Calculated properties

Formula & System & Functional & Remark & FWHM at 0 K of the luminescence from hole capture by a centre of charge 0 [eV] \\
\hline
monoclinic HfO$_{2}$ & defect pair of Si substituting for Hf and an O vacancy (Si$_{\mathrm{Hf}}$–V$_{\mathrm{O}}$), 3-coordinate O site, mean O–Hf bond length 2.08 Å, spin-only moments 1 μB (charge +1) and 0 μB (charge 0), charge +1 in a higher-lying local minimum & DFT-r2SCAN & one charge is never the lowest (negative U); the host also self-traps holes; such values missed their lab check & 0.55 \\